First-principles data

According to DFT-PBEsol, trigonal Cd2HgZnS4 (P3m1) (P3m1 ordering, 10% unlike pairs) has a calculated density of 5.456 g/cm^3, a nearest-neighbor distance averaged over all atoms of 2.457 Å, a lattice parameter a of 4.043 Å and a c lattice constant of 26.62 Å.

At the DFT-PBEsol level, Mg2AsCl (R3m) shows a calculated density of 2.546 g/cm^3, a nearest-neighbor distance averaged over all atoms of 2.531 Å, a lattice parameter a of 4.366 Å, a c lattice constant of 18.84 Å and an average distance from the As site to its 4 nearest neighbors of 2.516 Å.

According to DFT (LDA), orthorhombic SiZr3O8 (Pmm2) has a calculated density of 5.742 g/cm^3, a nearest-neighbor distance averaged over all atoms of 1.917 Å, a lattice parameter a of 3.558 Å, a unit-cell edge length b of 6.683 Å, a c lattice constant of 5.226 Å and an average distance from the Si site to its 8 nearest neighbors of 2.076 Å.

At the DFT-PBEsol level, orthorhombic Mg3Ge2O7 (Cmc2_1) shows a calculated density of 4.778 g/cm^3, a nearest-neighbor distance averaged over all atoms of 1.919 Å, a lattice parameter a of 17.51 Å, a unit-cell edge length b of 5.031 Å, a c lattice constant of 5.210 Å and an average distance from the Ge site to its 6 nearest neighbors of 1.913 Å.